- C7H6Cl2N4 in No. 14, point defect v(N), site 4e at 0.23 0.74 0.64, in equilibrium with the phases into which the crystal would decompose: r2SCAN+rVV10 with HSE06 band edges formation energy with Fermi level at valence band top (charge +1) 0.21 eV, formation energy with Fermi level at valence band top (charge 0) 0.60 eV, formation energy with Fermi level at valence band top (charge -1) 3.69 eV
- Ca4PNSe in No. 63: r2SCAN formation energy -1.52 eV/atom
- Ba3Sc4O9 in No. 166, point defect K(Ba), site 6c at 0 0 0.42: r2SCAN with HSE06 band edges (remark: further charges may be stable) unpaired electrons (charge 0) 1, unpaired electrons (charge -1) 0.00
- alpha-Al2O3 in R-3c, C on Al's site next to a vacancy of Al: HSE06 (remark: C_Al–v_Al(-4) may not be converged; v_Al can rearrange into a lower defect) binding energy (positive if they attract) (C_Al(-1) + v_Al(-3) → C_Al–v_Al(-4)) -0.53 eV
- C2H4CdN8O2 in No. 2, electron self-trapping: r2SCAN+rVV10 (remark: the carrier may be free) trapping energy 0.60 eV, level below conduction band 1.39 eV, distortion energy 0.79 eV
- Ga2TeS2 in No. 109, point defect S(i), in the growth that favours it most: r2SCAN+rVV10 with HSE06 band edges formation energy with Fermi level in mid gap 1.18 eV
- Y2Ni12P7(10-10) surface in No. 174, Ni termination above P and Y: r2SCAN work function 3.86 eV
- K3SmAs2S8(1 1 -1) surface in No. 15, half a layer of K termination above half a layer of K, half a layer of K and 3 S: r2SCAN+rVV10 (remark: 4f levels left out) tensile surface stress averaged over directions 0.2 N/m
- 3R-WSe2 in No. 160, neutral point defect v(W), W-rich: r2SCAN+rVV10 formation energy 5.44 eV
- Au2SiS3 in No. 58: HSE06 computed layer band gap 2.94 eV
- Ti2Ir9Zn in No. 123, neutral point defect v(Ir), site 1c at 0.5 0.5 0, Ir-rich: r2SCAN unrelaxed formation energy 1.94 eV, change of net moment 0.0 μB
- LaBiCu2O2Se2 in No. 99, point defect Sn(Bi): HSE06 transition level above valence band (0/-1) 0.01 eV, transition level below conduction band (0/-1) 1.00 eV
- Pu3Co in Cmcm, (021) surface, ending in Pu over PuCo: r2SCAN outer atoms move out from slab middle (Pu) -0.27 Å
- TaNiB2(1 0 1) surface in No. 62, 2 Ni termination above 2 B: r2SCAN work function 4.54 eV
- ZnSnSbAs in No. 9, point defect Al(Sn), in the growth that favours it most: r2SCAN+rVV10 with HSE06 band edges formation energy with Fermi level in mid gap 0.18 eV
- MgAs2 in I4122, P on As's site, in the growth that favours it most: r2SCAN with HSE06 band edges formation energy with Fermi level at valence band top (charge 0) 0.12 eV
- perovskite YVO3 in No. 62, neutral point defect Va(Y), Y-rich: r2SCAN+U change of net moment -3 μB
- Zn2Sn2As3N in No. 5, point defect O(N), in equilibrium with the phases into which the crystal would decompose: r2SCAN with HSE06 band edges formation energy with Fermi level in mid gap 0.63 eV
- zinc blende BN, interstitial oxygen (O(i)) diffusion, charge state 0: RPA+ on HSE06's orbitals (remark: this method missed its lab check) migration barrier (in all three dimensions) 2.28 eV
- Tm2Pd2In in No. 127, neutral point defect v(In), In-rich: r2SCAN (remark: ends as Pd on In's site beside a vacancy of Pd) unrelaxed formation energy 2.42 eV, change of net moment without 4f moments 0.0 μB
- Dy2O3 in No. 206, point defect Zr(Dy), site 8a at 0 0 0: r2SCAN with HSE06 band edges (remark: further charges may be stable) emission width at 300 K (hole capture at charge 0) 0.65 eV
- AgZnPO4 in P21/c, Mn on Zn's site: DD-RSH-CAM (remark: further charges may be stable) transition level above valence band (+1/0) 1.23 eV, transition level below conduction band (+1/0) 4.78 eV
- CaNiIn4(1 1 2) surface in No. 63, In termination above Ni: r2SCAN surface energy 0.77 J/m2
- Y6Si2TeSe3 in C2/m, (001) surface, ending in Te over Y: r2SCAN+rVV10 work function 4.33 eV
- β-TaON in P21/c, (11-1) surface, ending in O over N, from the bulk band edges: r2SCAN electron affinity 4.44 eV
- RbH2PO3(0 1 0) surface in No. 14, half a layer of H termination above O (out of H2O), RbO, P, O, 2 H (out of H2O), O, half a layer of H and RbO, from the bulk band edges: r2SCAN ionization potential 6.35 eV
- full-Heusler Ru2TiSn, point defect H(i): r2SCAN with HSE06 band edges unpaired electrons (charge +1) 0.00, unpaired electrons (charge 0) 1
- BaPtGe(1 1 1) surface in No. 198, half a layer of Ba termination above Ge: r2SCAN work function 3.20 eV
- Ag3BiCd2O6(1 1 0) surface in No. 12, O termination above Cd and, on the other side, Ag termination above O: r2SCAN mean surface energy 0.88 J/m², mean tensile surface stress averaged over directions 0.2 N/m
- B35 CoSn, Si in dilute solid solution: r2SCAN (remark: it replaces Sn) heat of solution at saturation 0.76 eV, change of volume -10.1 Å³ per solute atom
- wurtzite GaSb in P63mc, interstitial Sb: r2SCAN+rVV10 with HSE06 band edges zero phonon line (electron capture at charge +1) 0.51 eV, relaxation energy (electron capture at charge +1) 0.12 eV, mean phonon energy (electron capture at charge +1) 15 meV, lower bound on the Huang Rhys factor (electron capture at charge +1) 7.8, classical barrier to nonradiative capture (electron capture at charge +1) 0.33 eV, emission peak if radiative (electron capture at charge +1) 0.39 eV
- Rb2AgNbS4 in No. 70, point defect W(Nb): r2SCAN+rVV10 with HSE06 band edges transition level above valence band (+1/0) 1.84 eV, transition level below conduction band (+1/0) 1.29 eV, transition level above valence band (0/-1) 2.88 eV, transition level below conduction band (0/-1) 0.25 eV